* gaseous SnH(NH2)3⁺, doublet, cation of: triamidohydridotin: ωB97X-D3(BJ) largest angle subtended at Sn by two N atoms 116 deg
* gaseous SnCl(NH2)3⁻, doublet, anion of: triamidochlorotin: ωB97X-D3(BJ) largest angle subtended at Sn by two N atoms 107 deg
* gaseous SnMe(NH2)3⁻, doublet, anion of: triamido(methyl)tin: ωB97X-D3(BJ) (remark: the ion is at best metastable) largest angle subtended at Sn by two N atoms 163 deg